Calculated properties

rearranged form of fluorinated wurtzite ZnO(10-10), with F, recoil ejection of Zn from the surface, kick along the outward normal to the Zn atom, which has 4 Zn-F and 1 Zn-O bonds to the surface and lies 1.34 Å below the highest atom, 1.34 nm² cell at 0 K; r²SCAN molecular dynamics (remark: not checked against measurements); outward kinetic energy left to the ZnF2 once it has escaped (estimated after a recoil of 5.057 eV) 0.23 eV; outward kinetic energy left to the ZnF2 once it has escaped (estimated after a recoil of 7.668 eV) 2.30 eV; outward kinetic energy left to the ZnF2 once it has escaped (estimated after a recoil of 12.78 eV) 5.96 eV